First-principles data

Compound & Symmetry & System & Functional & Remark & Result & expt. \\
\hline
Na5 Rb1 S6 & Amm2, no. 38 & +1.5% (010) biaxial strain & HSE06 & - & computed minimum direct energy gap 2.898 eV & - \\
manganese dibromide & C2/m, no. 12 & lattice fixed to that of MnCl2 & rVV10 & - & shear modulus (VRH average) 22.05 GPa; isotropic Young's modulus in the Voigt–Reuss–Hill (VRH) scheme 59.06 GPa; maximum spin magnetic moment on a single atom 4.276 μ_B; ν_H 0.339 & unstrained MnBr2 (trigonal, P-3m1): ordered moment = 5 μB (for Mn, 1.35 K) \\
Ge1 Si11 & Cm, no. 8 & +1.2% (001) biaxial strain & Tersoff (force field) & - & average volume per atom 21 Å3/atom & - \\
hafnium zirconate & Pmmn, no. 59 & +1.6% (001) biaxial strain & HSE06@PBE & - & computed minimum direct energy gap 6.049 eV & - \\
SnSiN2O & Cc & - & PBE & - & crystallographic density D_x 4.146 g/cc; mean nearest-neighbour distance 1.749 Å; cell length a 9.699 Å; unit-cell edge length b 5.998 Å; c-axis length 5.259 Å; conventional unit cell angle β 92.03 degrees & - \\
C2 Cr1 Nb1 & R-3m, no. 166 & - & SevenNet-0 (machine-learned potential) & without LO-TO splitting & maximum zone-center phonon frequency (no LO-TO splitting) 659 cm-1 & - \\
Mo1 S5 Se1 Ta2 & - & nanosheet & WC & doubtful & ionization potential 5.9 eV & - \\
TiCr2O6 & P42/mnm & - & r²SCAN & - & maximum spin magnetic moment on a single atom 2.270 μ_B & - \\